| crystal | symmetry | system | method | remark | result |
|---|---|---|---|---|---|
| tellurium-I | - | Ag interstitial (Ag_i) | r²SCAN+rVV10 with HSE06 band edges | a lower state may be missing; this method missed its lab check | highest stable charge 1 e; lowest stable charge 0.00 e |
| reaction of Nb(NH2)2F3 with NH3 to form Nb(NH2)3F2 and HF in the gas phase | - | - | PBE0-D3(BJ)//ωB97X-D3(BJ) | the same calculation in ωB97M-V missed its lab check on transition metals' reaction enthalpies | reaction enthalpy at 298 K 83.0 kJ/mol |
| amorphous indium-zinc oxide (1:2 In:Zn) | - | O atom (bonded to 3 In and 1 Zn; 3.19 Å from the defect) at an O vacancy holding one H (charge +1; as H on metal; the missing O was bonded to 2 In and 2 Zn; nearest metals Zn at 2.0 Å, In at 2.1 Å, Zn at 2.1 Å, In at 2.5 Å and Zn at 2.9 Å) | LAK on r²SCAN geometries | such values missed their lab check; a learned potential made the glass | quadrupole coupling C_Q of ¹⁷O -3.25 MHz |
| C monomer on Rh(100) | - | - | transition-state theory on PBEsol with r²SCAN+rVV10's prefactor | the same calculation in r2SCAN+rVV10 missed its lab check on barriers | rate per path of hopping in the easiest direction (25 °C) 4.2e-15 s⁻¹; rate per path of hopping in the easiest direction (100 °C) 1.2e-09 s⁻¹; rate per path of hopping in the easiest direction (250 °C) 0.0021 s⁻¹; rate per path of hopping in the easiest direction (400 °C) 6.0 s⁻¹ |
| ZnEt2 adsorbed on hydroxylated MgO(111), with 13.1 bridging OH per nm² | - | intact molecule, surface coverage 1.09 nm^-2 | r²SCAN+rVV10 | - | deformation energy of the surface 0.40 eV; deformation energy of the adsorbate 0.56 eV; interaction energy of the deformed adsorbate and surface -1.69 eV; nonlocal dispersion term of the adsorption energy -0.37 eV |
| perovskite SrHfO3 with 1 In for Hf and 1 Nb for Hf in 8 formula units | - | lowest arrangement found, stress-free, space group P-1 | r²SCAN+rVV10 | not checked against measurements | effective coordination number of Hf 6; largest displacement of Hf from its ideal site 0.00 Å; mean bond length of Nb 1.994 Å; shortest bond of Nb 1.951 Å; effective coordination number of Nb 5.9; largest displacement of Nb from its ideal site 0.00 Å |
| HZO | Pc | H interstitial paired with a C substitutional on O (H_i–C_O), O site, 2 Hf + 1 Zr neighbours at a mean 2.11 Å, net moment 1 μB at charge +2 and 0 μB at charge +1, metastable form at charge +1 | DFT-HSE06 | it has rearranged away from the named sites; one charge is never the lowest (negative U); the host also self-traps holes; such values missed their lab check | emission width at 0 K (hole capture at charge +1) 0.54 eV |
| rutile (titanium dioxide) | - | Co substitutional on Ti (CoTi), charge +2, spin 3/2, about Cs symmetry, nucleus: O with 1 Co at 1.81 Å and 2 Ti at 2.22 to 2.24 Å, 2.57 Å from the atom with the most spin | r²SCAN on HSE06 geometries | a lower, rearranged state exists; in a test radical the isotropic part was over 25% off the all-electron value | isotropic ¹⁷O hyperfine coupling a -28.9 MHz; axial ¹⁷O hyperfine coupling b (A∥ = a + 2b) -32.9 MHz |